Computed values

compound & symmetry & case & functional & remark & ⁶⁹Ga isotropic hyperfine coupling [MHz] & ⁶⁹Ga anisotropic hyperfine parameter b (A∥ = a + 2b) [MHz] \\
\hline
wurtzite GaN & P6$_3$mc & Hg$_{Ga}$ defect, charge 0, spin 1/2, about Cs symmetry, nucleus: Ga with 4 N at 1.93 to 1.94 Å, 1.94 Å from the atom with the most spin, mean of 2 alike & PBEsol on HSE06 geometries & the isotropic part lacks core polarization & -52.4 & 1.82 \\